First-principles data

crystal  case  method  remark  mean metal–ligand bond length of surface OH species attached to 3 metal centres [Å]  Bader group charge averaged over surface OH species with 3-fold cation coordination [e]  average bond length d_avg of surface O coordinated to 2 metal atoms [Å]  Bader partial charge averaged over surface oxygen atoms bridging 2 cations [e]
freestanding HfO2 membrane with (101) faces and 8 cation layers, derived from the centrosymmetric Pbcn polymorph  indices for (a, b, c) = (4.9, 5.7, 5.2) Å, 2 H2O(ads) per 41 Å² on each side  r2SCAN+rVV10  not checked against measurements  2.29  -0.69  2.03  -1.31